Crystal; System; Theory; Remark; Result
low quartz (silicon(IV) oxide); substitutional Sb on the Si site, energetically preferred configuration in each charge state; DFT-r2SCAN; not checked against measurements; "lowest principal value of the elastic dipole (positive if it expands the crystal) (charge +1, Fermi level at the valence band top) -1.5 eV; middle principal value of the elastic dipole (positive if it expands the crystal) (charge +1, Fermi level at the valence band top) 2.0 eV; highest principal value of the elastic dipole (positive if it expands the crystal) (charge +1, Fermi level at the valence band top) 2.4 eV"
In-Ga-Zn oxide (amorphous, 1:1:4 metal atomic ratio); O atom (neighbours Zn at 1.92 Å (which has 4 O), Zn at 1.97 Å (4 O), Zn at 1.98 Å (4 O), Zn at 1.99 Å (4 O)), quenched structure 2, no defects; HSE06 ΔSCF on r²SCAN geometries; "not checked against measurements; a learned potential made the glass"; core-level O 1s binding-energy shift (relative to its element's mean in the defect-free film) 0.03 eV